Computed values

Ge3Si5 [Pm]
functional: GGA-PBEsol
formation energy from the elements: 0.02 eV/atom

Ti2TaZrSi4 [Pmm2]
functional: GGA-PBEsol
formation energy from the elements: -0.53 eV/atom